DFT results

* alpha-AuSe [C2/m]: r2SCAN+D3(BJ) average DOS within approximately ±0.4 eV of the Fermi level 0.123 states/eV per atom
* rhombohedral LuFeGaO₄ [R3m], neutral H at an interstitial site, simulation box of 28 atoms: PBEsol (remark: doubtful) average DOS within approximately ±0.4 eV of the Fermi level 0.234 states/eV per atom, spin polarisation in the vicinity of the Fermi level -85.91 %
* rock-salt TiC [Fm-3m], Mn substituting for Ti, 1 in 16: PBEsol average DOS within approximately ±0.4 eV of the Fermi level 0.189 states/eV per atom, spin polarisation in the vicinity of the Fermi level 5.75 %, total spin moment per cell 2.429 Bohr magnetons, maximum local spin moment 1.960 Bohr magnetons
* tetragonal Zr₂Ti₂Mg₃Cd [I4mm], substitutional Ta impurity at the Zr site (site 2 of 2), 25% Ta-doped: PBE average DOS within approximately ±0.4 eV of the Fermi level 0.715 states/eV per atom
* cubic PdSe₂ [Pa3̄], neutral missing Se atom, simulation box of 24 atoms: PBE average DOS within approximately ±0.4 eV of the Fermi level 0.604 states/eV per atom
* monoclinic Ta₂Nb₁₃C₆N₉ [Cm], dopants close together: r²SCAN average DOS within approximately ±0.4 eV of the Fermi level 0.430 states/eV per atom, pair interaction energy (negative = attractive) -0.003 eV
* orthorhombic NbW₂MoS₈ [Pmm2], neutral antisite Nb on the W sublattice (site 1 of 2), simulation box of 24 atoms: rev-vdW-DF2 average DOS within approximately ±0.4 eV of the Fermi level 0.288 states/eV per atom
* tetragonal RbHg₄As₃ [P4/mmm]: r²SCAN average DOS within approximately ±0.4 eV of the Fermi level 0.342 states/eV per atom
* orthorhombic VWN₂ [Imm2], substitutional Nb impurity at the vanadium site, sublattice concentration 1/8: PBEsol average DOS within approximately ±0.4 eV of the Fermi level 0.472 states/eV per atom
* Nb₃SnS₈, isolated sheet: PBEsol average DOS within approximately ±0.4 eV of the Fermi level 0.465 states/eV per atom
* orthorhombic LaAg₂ [Imma]: PBE average DOS within approximately ±0.4 eV of the Fermi level 0.750 states/eV per atom
* tetragonal LiAlSi [P4/nmm], substitutional Cd impurity at the Al site, 6.25% Cd-doped: RPBE+D3 average DOS within approximately ±0.4 eV of the Fermi level 0.175 states/eV per atom
* monoclinic Ni₇PtGeSi₃ [Pm]: PBEsol average DOS within approximately ±0.4 eV of the Fermi level 0.403 states/eV per atom
* Hf2Zr2TiN5 [R3m]: PBE average DOS within approximately ±0.4 eV of the Fermi level 0.327 states/eV per atom
* hexagonal TaNb₂P₃ [P6̄m2]: PBE average DOS within approximately ±0.4 eV of the Fermi level 0.272 states/eV per atom
* hexagonal NbWSe₄ [P6̄m2], substitutional Sb impurity at the Nb site, sublattice concentration 1/4: r2SCAN+rVV10 average DOS within approximately ±0.4 eV of the Fermi level 0.231 states/eV per atom
* orthorhombic CoAuSi₂ [Pmn2₁], substitutional Cu impurity at the Au site, 12.5% Cu-doped: PBEsol average DOS within approximately ±0.4 eV of the Fermi level 0.364 states/eV per atom
* rhombohedral Si₂CGe [R3m], neutral antisite C on the Ge sublattice, simulation box of 28 atoms: GFN1-xTB (tight binding) average DOS within approximately ±0.4 eV of the Fermi level 0.103 states/eV per atom
* Tl [Im-3m]: r2SCAN+D3(BJ) (remark: doubtful) average DOS within approximately ±0.4 eV of the Fermi level 0.515 states/eV per atom
* Ga4Sb3As [P-43m]: PBE average DOS within approximately ±0.4 eV of the Fermi level 0.045 states/eV per atom, G_Hill 30.98 GPa, Hill-averaged Young's modulus 76.56 GPa, GaSb–GaAs mixing energy (F4̄3m endmembers as reference) 21.00 meV/atom, Poisson's ratio (Voigt–Reuss–Hill average) 0.235, hardness (Vickers, empirical estimate) 4.678 GPa
* cubic La₄Ag₈Mg₃In [Pm3̄m]: r²SCAN average DOS within approximately ±0.4 eV of the Fermi level 0.659 states/eV per atom, LaAg₂In–LaAg₂Mg mixing energy (Fm3̄m endmembers as reference) 4.001 meV/atom
* orthorhombic Co₄SiV [Pmc2₁]: PBEsol average DOS within approximately ±0.4 eV of the Fermi level 0.903 states/eV per atom, spin polarisation in the vicinity of the Fermi level -11.04 %, maximum local spin moment 0.429 Bohr magnetons
* trigonal VTaNbC₃ [P3m1], substitutional Ti impurity at the Nb site, sublattice concentration 1/4: rVV10 (remark: doubtful: the cells may differ in a second way, such as a distortion that only some of them made, so their differences needn't come from the stated change) average DOS within approximately ±0.4 eV of the Fermi level 0.385 states/eV per atom
* cubic Ge₇C [P4̄3m], neutral missing C atom, simulation box of 32 atoms: RPBE average DOS within approximately ±0.4 eV of the Fermi level 0.289 states/eV per atom
* trigonal Hf₆O [P3̄1c], neutral H at an interstitial site, simulation box of 42 atoms: PBEsol average DOS within approximately ±0.4 eV of the Fermi level 0.608 states/eV per atom
* cubic CuAg₃ [Pm3̄m]: r²SCAN average DOS within approximately ±0.4 eV of the Fermi level 0.287 states/eV per atom, G_Hill 40.14 GPa, Hill-averaged Young's modulus 107.8 GPa, alloy formation energy referenced to the Fm3̄m phases of silver and copper 90.46 meV/atom, Poisson's ratio (Voigt–Reuss–Hill average) 0.343, isotropic aggregate VP 4.079 km s⁻¹
* rutile-type RhO₂, substitutional N impurity at the O site, sublattice concentration 1/16: r²SCAN average DOS within approximately ±0.4 eV of the Fermi level 0.526 states/eV per atom
* trigonal Si₃CGe₂ [P3m1], neutral missing C atom, simulation box of 24 atoms: PBE average DOS within approximately ±0.4 eV of the Fermi level 0.194 states/eV per atom
* monoclinic PdNi₅ [C2/m], substitutional Ag impurity at the Ni site (next to 9 Ni and 3 Pd), sublattice concentration 1/30: PBEsol average DOS within approximately ±0.4 eV of the Fermi level 1.474 states/eV per atom, spin polarisation in the vicinity of the Fermi level -66.04 %, total spin moment per cell 21.21 Bohr magnetons, maximum local spin moment 0.746 Bohr magnetons
* NbMoSe2Te2 [P-6m2]: PBE+D3(BJ) (remark: doubtful) average DOS within approximately ±0.4 eV of the Fermi level 0.468 states/eV per atom
* Hf2TiN3 [C2/m]: LDA average DOS within approximately ±0.4 eV of the Fermi level 0.376 states/eV per atom
* rhombohedral ScAl [R3̄m], biaxially strained by +4.5% in the (111) plane: PBEsol average DOS within approximately ±0.4 eV of the Fermi level 0.593 states/eV per atom